DFT results

With r2SCAN-D4//ωB97X-D3(BJ), we obtain for the reactant complex of the gas-phase protolysis RuCl2(CO)3 + CH3OH → Ru(CH3O)Cl(CO)3 + HCl (singlet) (remark: not checked against measurements) an enthalpy relative to the separated reactants at 298 K of -117.4 kJ/mol.
With PBE0-D3(BJ)//ωB97X-D3(BJ), we obtain for the product complex of the gas-phase protolysis Al(CH3CH(CH3)O)(CH3)2 + CH3OH → Al(CH3O)(CH3)2 + CH3CH(CH3)OH (singlet) (remark: not checked against measurements) an enthalpy relative to the separated reactants at 298 K of -86.2 kJ/mol.
Calculations on the reactant complex of the gas-phase ligand exchange ZrH3Cl + SiH4 → ZrH4 + SiH3Cl (singlet) with ωB97M-V//ωB97X-D3(BJ) (remark: not checked against measurements) yield an enthalpy relative to the separated reactants at 298 K of -35.5 kJ/mol.
Calculations on the gas-phase W(CH₃)₂F₄···Al(CH₃)₃ adduct formed prior to ligand exchange to W(CH₃)₃F₃ and Al(CH₃)₂F (singlet) with ωB97M-V//ωB97X-D3(BJ) (remark: not checked against measurements) yield an enthalpy relative to the separated reactants at 298 K of -54.7 kJ/mol.
With PW6B95-D3(BJ)//ωB97X-D3(BJ), we obtain for the reactant complex of the gas-phase silylation Cu(dmap)2 + SiH2Cl2 → Cu(SiHCl2)(dmap) + Hdmap (doublet; Hdmap: 1-dimethylamino-2-propanol, dmap: 1-dimethylamino-2-propoxide) (remark: not checked against measurements) an enthalpy relative to the separated reactants at 298 K of -61.1 kJ/mol.
With r2SCAN-D4//ωB97X-D3(BJ), we obtain for the reactant complex of the gas-phase insertion MoOCl4 + GeH2 → MoO(GeH2Cl)Cl3 (singlet) (remark: not checked against measurements) an enthalpy relative to the separated reactants at 298 K of -95.5 kJ/mol.
With PBE0-D3(BJ)//ωB97X-D3(BJ), we obtain for the reactant complex of the gas-phase abstraction Ga(CH3)3 + CF3 → Ga(CH2)(CH3)2 + CHF3 (doublet) (remark: not checked against measurements) an enthalpy relative to the separated reactants at 298 K of -9.8 kJ/mol.
Calculations on the product complex of the gas-phase ligand exchange Cu(acac)2 + Si2H6 → CuH(acac) + CH3C(O)CHC(CH3)OSiH2SiH3 (doublet; acac: acetylacetonate) with PW6B95-D3(BJ)//ωB97X-D3(BJ) (remark: not checked against measurements) yield an enthalpy relative to the separated reactants at 298 K of 54.9 kJ/mol.